First-principles data

formula	space group	system	method	remark	result
Ca2BiI	R-3m	neutral I vacancy, 28-atom cell	DFT (r2SCAN)	-	mean outward shift of the defect site's first shell of neighbours 0.003 Å; largest shift of a host atom 0.039 Å
MoS2Se2V	P-6m2	neutral vanadium on the molybdenum site, 24-atom cell	r2SCAN+D3(BJ)	-	mean outward shift of the defect site's first shell of neighbours -0.050 Å; largest shift of a host atom 0.050 Å
ordered Sn0.75Ge0.25O2	C222	neutral tin vacancy defect (v(Sn)) (site 1 of 2), 36-atom cell	DFT (r2SCAN)	-	mean outward shift of the defect site's first shell of neighbours 0.191 Å; largest shift of a host atom 0.550 Å
N7Sc4Y3	R-3m	neutral yttrium vacancy defect (v(Y)) (site 1 of 2), 42-atom cell	DFT (r2SCAN)	-	mean outward shift of the defect site's first shell of neighbours 0.170 Å; largest shift of a host atom 0.181 Å
Cu2MnGeSe4	Pmn21	neutral Ge vacancy, 32-atom cell	DFT (r2SCAN)	-	mean outward shift of the defect site's first shell of neighbours -0.028 Å; largest shift of a host atom 0.142 Å
Ag3C6K2N6Na	P-31m	neutral sodium on the silver site (Na(Ag)), 36-atom cell	DFT (r2SCAN)	-	mean outward shift of the defect site's first shell of neighbours 0.091 Å; largest shift of a host atom 0.884 Å
BaBrCl	Pnma	neutral chlorine on the bromine site (Cl(Br)), 24-atom cell	hybrid DFT (HSE06)	-	mean outward shift of the defect site's first shell of neighbours -0.075 Å; largest shift of a host atom 0.103 Å
AlCTi2	R-3m	neutral aluminum on the titanium site (Al(Ti)), 28-atom cell	DFT (r2SCAN)	-	mean outward shift of the defect site's first shell of neighbours 0.024 Å; largest shift of a host atom 0.024 Å
Hg5MgSeTe5	P1	neutral mercury vacancy defect (v(Hg)) (site 3 of 5), 36-atom cell	DFT (r2SCAN)	-	mean outward shift of the defect site's first shell of neighbours -0.300 Å; largest shift of a host atom 0.329 Å
BGa4InP6	P1	neutral phosphorus vacancy defect (v(P)) (site 4 of 6), 24-atom cell	DFT (r2SCAN)	doubtful: the result may have an error that comes from the set-up or the analysis	mean outward shift of the defect site's first shell of neighbours 0.452 Å
LaSiZn	I-4m2	neutral zinc vacancy defect (v(Zn)), 30-atom cell	DFT (r2SCAN)	-	mean outward shift of the defect site's first shell of neighbours 0.060 Å; largest shift of a host atom 0.105 Å
MoRuV2	P4/mmm	neutral vanadium vacancy defect (Va(V)), 32-atom cell	DFT (r2SCAN)	-	mean outward shift of the defect site's first shell of neighbours -0.004 Å; largest shift of a host atom 0.051 Å
ordered Mg1.5Zn0.5SnO3	Pm	neutral oxygen vacancy defect (v(O)) (next to 1 Mg and 3 Sn), 24-atom cell	r2SCAN+D3(BJ)	-	mean outward shift of the defect site's first shell of neighbours -0.017 Å; largest shift of a host atom 0.234 Å
In2MgO6V	R3	neutral indium vacancy defect (Va(In)) (site 2 of 2), 40-atom cell	DFT (r2SCAN)	-	mean outward shift of the defect site's first shell of neighbours 0.079 Å; largest shift of a host atom 0.249 Å
CoFe15	Pm-3m	neutral iron vacancy defect (v(Fe)) (site 3 of 4), 32-atom cell	DFT (PBEsol)	-	mean outward shift of the defect site's first shell of neighbours -0.064 Å; largest shift of a host atom 0.064 Å
Ge2Ir2Th	P4/nmm	neutral iridium vacancy defect (v(Ir)) (5-fold site), 40-atom cell	DFT (r2SCAN)	-	mean outward shift of the defect site's first shell of neighbours -0.077 Å; largest shift of a host atom 0.155 Å